4H-SiC, point defect B_{C}, C(k) site, total magnetization 1 μ_B (q = 0) and 0 μ_B (q = -1) by HISS (remark: such values missed their lab check) -> emission width at 0 K (electron capture at charge 0) 0.49 eV
m-HfO₂, point defect Ta_{Hf}, total spin moment of 1 μB in the 0 charge state and 2 μB in the -1 charge state by HSE06 (remark: the host also self-traps holes; such values missed their lab check) -> emission width at 0 K (hole capture at charge -1) 0.52 eV